compound  system  theory  remark  result
saturated GaN(101̄0) with one Ga–NH₂ bond per topmost Ga and one N–H bond per topmost N  band of the umbrella of CH3 bonded to Si (3 modes per cell) at the reacting site after the step N-H* + SiMe3(NMe2) → N-SiMe3* + HNMe2, lateral cell size 1.0 nm²  rev-vdW-DF2  the product may have lower forms  harmonic wavenumber (intensity-weighted mean) 1233 cm-1
uncovered amorphous InGaZnO₄  band of the antisymmetric deformation of CH3 bonded to Al (2 modes per cell) at the reacting site after the step AlMe2* → AlMe* + Me* (earlier: AlMe3 monomer dissociates at its bond to Me), lateral cell size 1.2 nm²  r2SCAN+rVV10  such values missed their lab check in r2SCAN+rVV10; one small patch, and a learned potential made the glass; the product may have lower forms  harmonic wavenumber (intensity-weighted mean) 1448 cm-1; harmonic wavenumber with D in place of H 1046 cm-1
β-Si₃N₄(0001) covered with NH₂ (6.0 nm⁻²) and NH (6.0 nm⁻²)  band of the twist of NH2 bonded to Hf and Si (mixed with the wag of NH2 bonded to Hf and Si; 2 modes per cell) at the reacting site after the step N-H* + HfCl4 → N-HfCl3* + HCl, lateral cell size 1.5 nm²  rev-vdW-DF2  such values missed their lab check in r2SCAN+rVV10; the product may have lower forms  harmonic wavenumber (intensity-weighted mean) 953 cm-1
pristine Ir(111)  band of the skeletal bend at CH bonded to two C and Co (mixed with the bend of CH bonded to two C and Co; the higher in wavenumber of 2 such; one mode per cell) at the reacting site after the step CoCp(CO)2 → Co(C5H5)(CO)* + CO*, lateral cell size 1.0 nm²  r2SCAN+rVV10  such values missed their lab check in r2SCAN+rVV10; the product may have lower forms  harmonic wavenumber 834 cm-1
H-passivated Si(100)-2×1 surface made up of H–Si–Si–H dimers  gain peak (mostly the umbrella of CH3 bonded to C) in the infrared difference spectrum (after less before, reacting groups only, field normal to the surface, 20 cm-1 line width) of the step Si-H* + Mo(NtBu)2(NMe2)2 → Si-Mo(NtBu)2(NMe2)* + HNMe2, lateral cell size 1.2 nm²  r2SCAN+rVV10  the product may have lower forms  harmonic wavenumber 1366 cm-1
bare AlN(10-10)  band of the umbrella of CH3 bonded to N (mixed with the antisymmetric deformation of CH3 bonded to N; 7 modes per cell) at the reacting site after the step Hf(NMe2)4 → Hf(NMe2)3* + NMe2*, 0.9 nm² cell  HSE06-D3(BJ)  the product may have lower forms  harmonic wavenumber (intensity-weighted mean) 1437 cm-1
low-cristobalite SiO₂(101) (single-silanol coverage: 4.9 nm⁻²)  band of the Hf-Cl stretch of Cl bonded to Hf (one mode per cell) at the reacting site after the step O-HfCl3* + H → O-HfCl2* + HCl (earlier: HfCl4 binds at O-H and loses Cl as HCl), lateral cell size 1.6 nm²  PBEsol  such values missed their lab check in r2SCAN+rVV10; the product may have lower forms; less sure, as it couples to atoms that were held  harmonic wavenumber 325 cm-1
a-HfO₂ terminated by OH at an areal density of 6.7 nm⁻²  band of the bend of OH bonded to two Hf (mixed with the Hf-O stretch of OH bonded to two Hf; symmetric Hf-O stretch of OH bonded to two Hf; the 6th highest in wavenumber of 7 such; one mode per cell) at the reacting site after the step O-HfCl3* + H2O → O-HfCl2(OH)* + HCl (earlier: HfCl4 binds at O-H and loses Cl as HCl), lateral cell size 1.2 nm²  PBEsol  such values missed their lab check in r2SCAN+rVV10; one small patch, and a learned potential made the glass; the product may have lower forms  harmonic wavenumber 606 cm-1
aluminum arsenide  H in an interstitial position adjacent to C incorporated on the As sublattice, charge -2, C2v symmetry, local vibrational mode: the 10th highest of 14, mostly of atoms other than the defect's H and C, in a phonon gap  r²SCAN  its lab check passed, but had no case like this  harmonic wavenumber 295 cm-1
hydroxylated α-Al2O3(0001), with 15.3 bridging OH per nm²  band of the O-H stretch of OH bonded to two Al (one mode per cell) at the reacting site before the step O-SiMe3* + TiCl4 → O-TiCl3* + SiMe3Cl (earlier: SiMe3(NMe2) binds at O-H and loses NMe2 as HNMe2), 1.4 nm² cell  PBEsol  such values missed their lab check in r2SCAN+rVV10  harmonic wavenumber 3671 cm-1
pristine Al(111)  band of the C-C stretch of CH3 bonded to C (mixed with the C-C stretch of C bonded to three C and Ru; the lower in wavenumber of 2 such; one mode per cell) at the reacting site after the step Ru(dmbd)(CO)3 → Ru(dmbd)(CO)2* + CO* (dmbd = 2,3-dimethylbutadiene), lateral cell size 1.1 nm²  r2SCAN+rVV10  such values missed their lab check in r2SCAN+rVV10; the product may have lower forms  harmonic wavenumber 738 cm-1; harmonic wavenumber with D in place of H 652 cm-1
clean (2 × 1) Ge(001) surface  band of the symmetric Si-Cl stretch of Cl bonded to Si (one mode per cell) at the reacting site after the step SiH2Cl2(g) → SiHCl2* + H* (at the two atoms of one dimer (bare Ge and bare Ge)), lateral cell size 2.6 nm²  rev-vdW-DF2  the product may have lower forms  harmonic wavenumber 491 cm-1
gallium arsenide  Be incorporated on the Ga sublattice adjacent to antisite As on the Ga sublattice, charge +1, Cs symmetry, local vibrational mode: the 3rd highest of 3  RPBE at r2SCAN's lattice  -  harmonic wavenumber (64-site cell, one k-point) 441 cm-1
α-quartz germanium dioxide  Si incorporated on the Ge sublattice adjacent to Si incorporated on the Ge sublattice, charge 0, C1 symmetry, local vibrational mode: the 2nd highest of 16  r²SCAN  its lab check passed, but had no case like this  harmonic wavenumber 1045 cm-1; harmonic wavenumber (³⁰Si in place of ²⁸Si at both of the defect's Si) 1041 cm-1
pristine Mo(110)  band of the symmetric Mo-C stretch of CH2 bonded to C and three Mo (mixed with the skeletal bend at CH2 bonded to C and three Mo; skeletal bend at Mo bonded to C and 10 Mo; one mode per cell) at the reacting site before the step Et* → CH2=CH2* + H* (earlier: Et is adsorbed alone), lateral cell size 1.1 nm²  PBEsol  such values missed their lab check in r2SCAN+rVV10  harmonic wavenumber 464 cm-1
hexagonal lanthanum oxide  Si incorporated on the La sublattice adjacent to N incorporated on the O sublattice, charge +3, at a 4-fold site of O, C1 symmetry, local vibrational mode: the 2nd highest of 5  PBEsol at r2SCAN's lattice  its lab check passed, but had no case like this  harmonic wavenumber 896 cm-1